First-principles data

Crystal & Symmetry & Case & Theory & Remark & Surface energy [J/m2] \\
\hline
Ga3PAs2 & Imm2 & (010) surface, t_film = 18.0 Å & PBE+D4 & doubtful: it includes the strain energy of another functional's geometry & 0.87 \\